First-principles data

Q: What does MS2 give for CaB2Te4 (I4/m)?
A: The theoretical band gap is 0.72 eV.

Task: estimate the DFT-HSE06 result for Ag3CuSe2 (silver copper selenide) (Ibam).
Answer: theoretical band gap 1.04 eV

Q: What does DFT-HSE06 give for HfTi2GeO8 (Cmmm) (using the HfSn2GeO8 cell parameters)?
A: The theoretical band gap is 3.23 eV.

Q: What does r²SCAN+D3(BJ) give for Zr2Ta2Se7Te (Pm)?
A: The theoretical band gap is 0.00 eV.

Task: estimate the DFT-PBEsol result for Nb4ZnC2As (P-6m2) (-1.5% (0001) biaxial strain).
Answer: theoretical band gap 0.00 eV

Task: estimate the WC result for Ba5AuZn4 intermetallic (P4/mmm).
Answer: theoretical band gap 0.00 eV

Task: estimate the vdW-DF-cx result for SiHBr3 (P63) (under 8 GPa pressure).
Answer: theoretical band gap 3.39 eV

Q: What does DD-RSH-CAM give for HfGa2F8 (hafnium gallium fluoride) (C2/m)?
A: The theoretical band gap is 7.69 eV.

Q: What does DFT-PBEsol give for MgCdGe (magnesium cadmium germanide) (F-43m)?
A: The theoretical band gap is 0.00 eV.

Q: What does HSE03 give for TaMnCoAl intermetallic (F-43m) (+1.6% (110) biaxial strain)?
A: The theoretical band gap is 1.08 eV.

Q: What does DFT-PBEsol give for delafossite AgInO2 (-3% (11-20) biaxial strain)?
A: The theoretical band gap is 0.35 eV.
In the lab, unstrained AgInO2 (α, delafossite, R-3m) shows a band gap of 1.9 eV.

Task: estimate the DFT-HSE06 result for cubic perovskite LaTiO3 (under 8 GPa pressure).
Answer: theoretical band gap 0.00 eV
In the lab, LaTiO3 (perovskite) at ambient pressure shows a band gap of 0.2 eV (Mott insulator).

Q: What does RS-DDH give for SnO (tin oxide) (Pmn21) (-1% (100) biaxial strain)?
A: The theoretical band gap is 2.07 eV.
In experiments on unstrained SnO (P4/nmm), the band gap is 0.7 eV (indirect, approximate).

Q: What does GW (G0W0@r²SCAN) give for K4AuI2Cl (Imma)?
A: The theoretical band gap is 5.41 eV.

Q: What does GW (G0W0@r²SCAN) give for CdBr2 (cadmium bromide) (I-42d)?
A: The theoretical band gap is 4.81 eV.
As measured, CdBr2 (R-3m) has a band gap of 4.47 eV.

Q: What does DFT-HSE06 give for FeSe (iron selenide) (P63/mmc) (remark: not the ground state)?
A: The theoretical band gap is 0.00 eV.

Q: What does DFT-r2SCAN give for Na2AuGaF6 (sodium gold gallium fluoride) (C2/m) (+0.5% (100) biaxial strain)?
A: The theoretical band gap is 3.30 eV.

Task: estimate the DFT-HSE06 result for WSi2 (tungsten silicide) (Pnma) (+0.8% (001) biaxial strain).
Answer: theoretical band gap 0.00 eV
Experiment gives WSi2 (hexagonal, P6222) a band gap of 0.4 eV (film, from temperature dependence of resistivity, resistivity versus temperature).

Q: What does WC give for Ti2NbRuN4 (titanium niobium ruthenium nitride) (P-6m2)?
A: The theoretical band gap is 0.00 eV.

Task: estimate the AM05 result for KHgPS4 (I-4).
Answer: theoretical band gap 2.16 eV

Task: estimate the r²SCAN+rVV10 result for Ta4ReTe10 (tantalum rhenium telluride) (Cm) (+2% (001) biaxial strain).
Answer: theoretical band gap 0.00 eV

Task: estimate the vdW-DF3-opt1 result for C10H12N2O8S2 (P-1) (+2% (001) biaxial strain).
Answer: theoretical band gap 3.24 eV

Task: estimate the DFT-HSE06 result for URh2Si2 (I4/mmm) (+2.4% biaxial strain in the (110) plane).
Answer: theoretical band gap 0.00 eV

Q: What does PBEsol+SOC give for ScNiGa5 (P4/mmm)?
A: The theoretical band gap is 0.00 eV.